[r2SCAN] Sr₂Ag₅Cd₅ (Cmmm): mass per unit volume = 7.61 g/cm3, ΔE vs. competing phases = -1 meV atom⁻¹, atomization energy per atom = 2.18 eV/atom, electronic DOS g(E_F) = 0.41 per eV per atom
[r2SCAN] GaNb4Se8 (F-43m): mass per unit volume = 6.17 g/cm3, ΔE vs. competing phases = 10 meV atom⁻¹, atomization energy per atom = 4.72 eV/atom, electronic DOS g(E_F) = 0.57 per eV per atom
[r2SCAN] PtGaO₄ (I4₁md): mass per unit volume = 8.71 g/cm3, ΔE vs. competing phases = 34 meV atom⁻¹, atomization energy per atom = 4.43 eV/atom, electronic DOS g(E_F) = 0.14 per eV per atom
[r2SCAN] Rh₅Pt₂ (I4/mmm): mass per unit volume = 15.14 g/cm3, ΔE vs. competing phases = 14 meV atom⁻¹, atomization energy per atom = 5.52 eV/atom, electronic DOS g(E_F) = 1.39 per eV per atom